Computed values

We ran RPBE-D3//r2SCAN+rVV10 on EtSH adsorbed on bare Ge(111), with adatoms and rest atoms (2×2) (coverage 0.60 per nm², intact) (remark: the same calculation in r2SCAN+rVV10 missed its lab check; a bond of the surface opens) and found that its E<sub>ads</sub> (negative for stable adsorption) is -0.46 eV.

When Ru(EtCp)2 adsorbed on bare In0.5Ga0.5As(110) (molecular adsorbate, areal density 0.51 nm⁻²) is calculated with ωB97M-V//r2SCAN+rVV10 (remark: the same calculation in r2SCAN+rVV10 missed its lab check; the alloy is an ordered stand-in), the E<sub>ads</sub> (negative for stable adsorption) is -1.12 eV.

When NbF<sub>5</sub> adsorbed on a silicon-terminated NbSi<sub>2</sub>(10-12) slab precovered with 13.7 fluorine atoms per nm² (slab cell with a surface area of 1.53 nm²) is calculated with rev-vdW-DF2 (remark: this method missed its lab check on clean surfaces; the surface itself rearranges; an adsorbed state may be short-lived; it may split as it lands; may include a further rebuilding of the surface), the adsorption energy (negative values indicate binding) is -0.44 eV.

We ran rev-vdW-DF2 on Al(CH<sub>3</sub>)<sub>3</sub> on CH<sub>3</sub>-precovered Mo(321) (7.2 CH<sub>3</sub>/nm²) (slab cell with a surface area of 1.11 nm²) (remark: this method missed its lab check on clean surfaces; it may split as it lands; the search may have missed a lower arrangement of the layer) and found that its adsorption energy (negative values indicate binding) is -0.61 eV.

We ran r2SCAN+rVV10//rev-vdW-DF2 on RuCl4(ads) on NH-precovered Ru(0001) with a NH areal density of 7.9 × 10^14 cm⁻² (1.02 nm² surface supercell) (remark: the same calculation in rev-vdW-DF2 missed its lab check on clean surfaces; may be bound too weakly, as this method favours another spin) and found that its adsorption energy (negative values indicate binding) is -5.42 eV.

When W(CO)6 adsorbed on GaN(0001), with OH on three in four of the top Ga atoms and H2O on the rest (coverage 0.95 per nm², intact) is calculated with rev-vdW-DF2//r2SCAN+rVV10 (remark: not checked against measurements; the slab has an unscreened polarization field; the surface is metastable, as it has a lower form), the E<sub>ads</sub> (negative for stable adsorption) is -0.31 eV.

When BH<sub>3</sub> on Rh(111) precovered with C5HF6O2 (hfac) at 1.3 per nm² (1.57 nm² cell, hfac: hexafluoroacetylacetonate) is calculated with rev-vdW-DF2 (remark: this method missed its lab check on clean surfaces), the adsorption energy (negative values indicate binding) is -2.72 eV.

When Co(acac)3 adsorbed on Si-terminated CoSi2(111) precovered with 2.0 acac per nm² (1.49 nm² cell, acac: acetylacetonate) is calculated with RPBE//rev-vdW-DF2 (remark: the same calculation in rev-vdW-DF2 missed its lab check on clean surfaces), the adsorption energy (negative values indicate binding) is 0.56 eV.

We ran rev-vdW-DF2 on Si<sub>2</sub>Cl<sub>6</sub> on Si-terminated Mo<sub>3</sub>Si(110) with 3.0 preadsorbed CO per nm² (slab cell with a surface area of 1.35 nm²) (remark: this method missed its lab check on clean surfaces) and found that its adsorption energy (negative values indicate binding) is -0.67 eV.

We ran HSE06-D3//r2SCAN+rVV10 on SiH2(NHtBu)2 adsorbed on α-cristobalite SiO2(101) with 4.9 F per nm² (molecular adsorbate, areal density 0.61 nm⁻²) (remark: not checked against measurements) and found that its E<sub>ads</sub> (negative for stable adsorption) is -0.68 eV.

When Mo(CO)6 on unpassivated, bare Pd(111) (non-dissociative adsorption, θ = 0.95 nm⁻²) is calculated with rev-vdW-DF2 (remark: the same calculation in r2SCAN+rVV10 missed its lab check; at best metastable, as a reacted form is lower in r2SCAN+rVV10), the E<sub>ads</sub> (negative for stable adsorption) is -2.25 eV.

We ran r2SCAN+rVV10//rev-vdW-DF2 on CH<sub>3</sub>CHO adsorbed on the Al-terminated NiAl(100) surface (remark: the same calculation in rev-vdW-DF2 missed its lab check) and found that its adsorption energy (negative values indicate binding) is -2.68 eV and its energy of formation from CH<sub>4</sub>(g), H<sub>2</sub>O(g) and H<sub>2</sub>(g) is 0.19 eV.

When PH<sub>3</sub> on hydroxylated α-Al<sub>2</sub>O<sub>3</sub> (1-102) with 4.1 on-top OH and 4.1 bridging OH groups per nm² (molecular adsorbate, areal density 0.82 nm⁻²) is calculated with rev-vdW-DF2//r2SCAN+rVV10 (remark: not checked against measurements), the E<sub>ads</sub> (negative for stable adsorption) is -0.81 eV.

We ran RPBE//rev-vdW-DF2 on the CH(CH<sub>3</sub>)CH<sub>2</sub>CH<sub>2</sub>CH<sub>2</sub>CH<sub>2</sub> ring adsorbed on Ir(100) (remark: the same calculation in rev-vdW-DF2 missed its lab check) and found that its adsorption energy (negative values indicate binding) is 0.29 eV and its formation energy ΔE<sub>f</sub> with respect to gaseous CH<sub>4</sub> and H<sub>2</sub> is 5.14 eV.

We ran rev-vdW-DF2 on Si<sub>2</sub>Cl<sub>6</sub>/C54-TiSi<sub>2</sub>(131) (Si/Ti-terminated, axis convention a < b < c) (remark: this method missed its lab check) and found that its adsorption energy (negative values indicate binding) is -1.16 eV and its energy of formation from HCl(g), SiH<sub>4</sub>(g) and H<sub>2</sub>(g) is -5.91 eV.

We ran r2SCAN+rVV10 on SiF<sub>4</sub>/aminated m-HfO<sub>2</sub>(001) (3.8 μ-NH<sub>2</sub> and 3.8 μ-OH per nm²) (molecular adsorbate, areal density 0.95 nm⁻²) (remark: not checked against measurements; the surface is metastable, as it has a lower form) and found that its E<sub>ads</sub> (negative for stable adsorption) is -1.31 eV.

When Cu(Me-amd) adsorbed on Al-terminated θ-CuAl2(001) precovered with 6.2 C2H5 per nm² (1.46 nm² cell, Me-amd: N,N'-dimethylacetamidinate) is calculated with RPBE//rev-vdW-DF2 (remark: the same calculation in rev-vdW-DF2 missed its lab check on clean surfaces; the surface itself rearranges; the layer rearranges into a higher form than its reference, and a lower one may exist; the layer has a lower arrangement that the search missed), the adsorption energy (negative values indicate binding) is 0.14 eV.

When Ni(tmeda)Cl2 adsorbed on Ni/Si-terminated NiSi(111) precovered with 2.6 N(CH3)2 per nm² (1.54 nm² cell, tmeda: tetramethylethylenediamine) is calculated with rev-vdW-DF2 (remark: this method missed its lab check on clean surfaces; an adsorbed state may be short-lived), the adsorption energy (negative values indicate binding) is -0.86 eV.

We ran ωB97M-V//r2SCAN+rVV10 on CO on clean tetragonal SrTiO<sub>3</sub>(001) with an outermost SrO layer (molecular adsorbate, areal density 0.83 nm⁻²) (remark: the real surface's reconstruction is left out; a bond of the surface opens) and found that its E<sub>ads</sub> (negative for stable adsorption) is -0.90 eV.

When SiH<sub>3</sub>N(CH<sub>3</sub>)<sub>2</sub> on Si-terminated tetragonal MoSi<sub>2</sub>(112) in the presence of preadsorbed iodine (5.6 × 10¹⁴ atoms/cm²) (slab cell with a surface area of 1.24 nm²) is calculated with r2SCAN+rVV10//rev-vdW-DF2 (remark: the same calculation in rev-vdW-DF2 missed its lab check on clean surfaces; the surface itself rearranges; the layer rearranges into a higher form than its reference, and a lower one may exist; the search may have missed a lower arrangement of the layer), the adsorption energy (negative values indicate binding) is -0.57 eV and the shift in adsorption energy vs. the clean surface (positive if weaker) is 0.81 eV.

We ran r2SCAN+rVV10 on Pt(MeCp)Me3 adsorbed on bare hexagonal La2O3(0001) (molecular adsorbate, areal density 0.83 nm⁻²) (remark: not checked against measurements) and found that its E<sub>ads</sub> (negative for stable adsorption) is -0.81 eV.

When BCl<sub>3</sub> adsorbed on H-terminated diamond(111) (one H per surface C) (molecular adsorbate, areal density 1.14 nm⁻²) is calculated with ωB97M-V//r2SCAN+rVV10 (remark: not checked against measurements), the E<sub>ads</sub> (negative for stable adsorption) is -0.40 eV.

When RuF5 adsorbed on Al-terminated RuAl(100) precovered with 5.6 CH3 per nm² (1.07 nm² cell) is calculated with optB88-vdW//rev-vdW-DF2 (remark: the same calculation in rev-vdW-DF2 missed its lab check on clean surfaces; the layer rearranges into a higher form than its reference, and a lower one may exist), the adsorption energy (negative values indicate binding) is -7.64 eV.

When adsorbed SiHCl<sub>3</sub> on the Ni-terminated δ-phase Ni<sub>2</sub>Si(100) slab (lattice parameters b < a < c) with a preadsorbed Cl coverage of 5.7 nm⁻² (slab cell with a surface area of 1.05 nm²) is calculated with optB88-vdW//rev-vdW-DF2 (remark: the same calculation in rev-vdW-DF2 missed its lab check on clean surfaces), the adsorption energy (negative values indicate binding) is -0.93 eV.